{"compound": "CuGeSb2S5", "space_group": "P3m1", "method": "LDA (VWN)", "DOS near E_F (about ±0.2 eV) [states/eV per atom]": 0.460}
{"compound": "ruthenium cobalt nickel silicide Ru2CoNiSi8", "space_group": "P2/m", "method": "PET-OMat-S (machine-learned potential)", "formation enthalpy [eV/atom]": -0.35}
{"compound": "copper indium diselenide (CuInSe2)", "space_group": "R3m", "method": "r²SCAN+D3(BJ)", "DOS near E_F (about ±0.2 eV) [states/eV per atom]": 0.110}
{"compound": "GaBP2", "space_group": "P-4m2", "method": "PET-MAD-S 1.6 (machine-learned potential)", "bulk elastic modulus [GPa]": 118}